{"compound": "trigonal CsRb3K2Bi2", "space_group": "P3m1, no. 156", "method": "r2SCAN+rVV10", "electron effective mass for density of states calculations [m₀]": 0.13, "effective DOS Nc (T = 300 K) [cm^-3]": 1.1e+18, "gap to the next-higher conduction band [eV]": 1.97, "hole effective mass mh* [m₀]": 3.0, "valence-band density-of-states effective mass [m₀]": 7.5, "hole effective density of states (Nv) at room temperature [cm^-3]": 5.2e+20}
{"compound": "BaIrSn", "space_group": "C2/m", "method": "r²SCAN", "Bader volume averaged over Ba sites [Å^3]": 28.2, "Bader volume averaged over Ir sites [Å^3]": 27.0, "Bader volume averaged over Sn sites [Å^3]": 31.1}